Calculations on Au₃O₈C₂ (P2₁/c, no. 14) with r2SCAN yield a hole effective mass along [010] of 3.3 m_e, a hole mass 27° off the bc-plane normal of 3.7 m_e and a hole mass along an axis tilted 4° from [101̄] of 14 m_e.